Simulation summary

With r2SCAN meta-GGA, we obtain for KBeAs (P-6m2, #187) (lattice parameters set to KBeP values) (remark: without LO-TO splitting) a highest optical phonon frequency at Γ of 630 cm⁻¹.